Crystal  Symmetry  Case  Theory  Remark  Result
V_O with NH added, near the amorphous HfO₂/amorphous In₂O₃ interface  -  z = 2.4 Å into amorphous In₂O₃, with z = 0 at interface 1  DFT-r2SCAN  one site in one model; a lower structure may be missing; the passivant doesn't stay bonded at the defect; includes a wider rearrangement of the stack; not checked against measurements  energy released on binding a free NH radical with the Fermi level at the top of the amorphous In₂O₃ valence band 3.14 eV; E_bind relative to a free NH radical (E_F = E_V + E_g/2 in amorphous In₂O₃, positive if exothermic) 2.01 eV
chlorine interstitial (Cl_i) in a-In-Ga-Zn-O with In:Ga:Zn = 4:2:3  -  mean over sites, Fermi level at the conduction band minimum, against ½Cl₂  DFT-r2SCAN  a learned potential made the glass; not checked against measurements  defect formation energy, q = -1 -0.78 eV
HfCp(NMe2)3 adsorbed on a free monolayer of WSe2  -  molecular adsorption, coverage 0.66 nm⁻²  r²SCAN+rVV10  not checked against measurements  adsorption energy (negative if bound) -0.75 eV
Sb substituting for one Al atom at a depth of 1.1 Å in Al-terminated Al₃Ti(110)  -  -  r²SCAN+rVV10 on rescaled rev-vdW-DF2 geometries  the same calculation in rev-vdW-DF2 missed its lab check on pure metals  substitutional impurity formation energy (μ_Sb set by gaseous SbH₃ minus 3/2 H₂, μ_Al by bulk solid Al) -1.43 eV; seg. energy (ref. like site at depth 4.0 Å, negative favors this site) -0.62 eV
hydrolytic P–O bond scission of PH(O)(OCH₂CH₃)-OCH₂CH₃ by H₃O⁺ in aqueous acid  -  associative pathway, 3 additional explicit waters, etchant concentration 1 mol/L  PBE0-D3(BJ)/SMD//B3LYP-D4  this method missed its lab check; probably too high, as the hydronium must stay beside the bond  ΔG_RC relative to isolated reactants (T = 25 °C) 14.9 kJ mol⁻¹; activation free energy from the separated reactants to the first transition state (P–O bond formation) at 25 °C 124.1 kJ mol⁻¹; ΔG for forming the first intermediate, an adduct, from the separate reactants at 25 °C 97.1 kJ mol⁻¹; Gibbs free energy of the second transition state (H transfer) relative to the separated reactants at 25 °C 98.0 kJ mol⁻¹; relative Gibbs energy of the adduct INT2 (25 °C, separated reactants as zero) 98.8 kJ mol⁻¹
oxygen-deficient ferroelectric o-phase Hf₀.₅Zr₀.₅O₂ (Pca2_1), uncompensated, O-site vacancy fraction 3.12%  -  at zero stress, single quasirandom Hf₁₆Zr₁₆O₆₂ supercell without domain walls, tensor axes: 1 long axis, 3 along P (P = 0 in fluorite)  DFT-r2SCAN  not checked against measurements  piezoelectric tensor component e33 -1.66 C/m²; piezoelectric tensor component e31 -1.62 C/m²; piezoelectric tensor component e32 -1.58 C/m²; piezoelectric tensor component e15 -0.25 C/m²; piezoelectric tensor component e24 0.67 C/m²
monoclinic HfO2  P21/c  interstitial N next to interstitial N, charge +1, spin 1/2, about C1 symmetry, nucleus: N with 1 N at 1.31 Å, 1 O at 1.44 Å and 3 Hf at 2.31 to 2.64 Å, part of the defect, 1.31 Å from the atom with the most spin  r²SCAN on HSE06 geometries  this charge is never the stable one  quadrupolar coupling constant C_Q for nitrogen-14 5.67 MHz; spin density integrated over the atom's Voronoi cell 0.275 electrons
an O vacancy near the interface of amorphous ZrO2 on amorphous Al2O3  -  0.3 Å into the amorphous Al2O3 from interface 2, at a site bonded to 1 Al + 2 Zr  DFT-HSE06  one site in one model; the defect moves or rebonds away from this site; not converged with the cell's size; a lower structure may be missing; this method missed its lab check  defect level (+2/0) above E_V of a-ZrO₂ 4.60 eV; E_c − E(+2/0), amorphous ZrO₂ 0.47 eV; defect level (+2/0) above E_V of a-Al₂O₃ 4.21 eV; E_c − E(+2/0), amorphous Al₂O₃ 1.23 eV
*CH₂CCH₂ → *CH₂CCH + *H over Ru(0001)  -  -  r²SCAN+rVV10//rev-vdW-DF2  not checked against measurements  reaction energy for separately adsorbed reactants and products -0.56 eV
gas-phase dissociative electron attachment e⁻ + SeH(OMe) → SeH + OCH3⁻  -  -  CCSD(T)//ωB97X-D3(BJ)  not checked against measurements  thermodynamic threshold energy at 0 K 0.64 eV
gas-phase oxidative addition of NH₃ to Rh(CH₂CHCH₂)(CO)₂ to form RhH(CH₂CHCH₂)(NH₂)(CO)₂  -  -  ωB97X-D3(BJ)  a species has a lower, rearranged form  reaction entropy ΔS_r (298 K, 1 bar) -149.4 J/(mol K); vibrational zero-point term in Δ_rH 3.1 kJ mol⁻¹
anatase titanium dioxide  I4₁/amd  La(Ti) defect  DFT-r2SCAN  -  Bader charge of the La atom in charge state +3 2.21 e; Bader charge of the La atom in charge state -1 2.13 e